Calculated properties

With r²SCAN, we obtain for Zn on Y's site in cubic Y2O3 in Ia-3 (charge -1, on the Y site with 6 O at 2.28 Å) (remark: such values missed their lab check, which had only other elements) a ΔEB(Y 3d) relative to the perfect crystal (initial state, mean of 6 atoms 3.4 Å from the defect centre) of -0.35 eV and a ΔEB(Y 3d) relative to the perfect crystal (initial state, mean of 3 atoms 4.0 Å from the defect centre) of -0.27 eV.